GGA-PBEsol run on monoclinic titanium chromium molybdenum nitride (Ti₄CrMoN₆) in #12 finished: mean bond length at the Cr site for 6-fold coordination = 2.065 Å, mean bond length at the Mo site for 6-fold coordination = 2.152 Å
GGA-PBE run on orthorhombic hafnium titanium chromium nitride (Hf₄TiCrN₆) in #65 finished: mean bond length at the Cr site for 6-fold coordination = 2.222 Å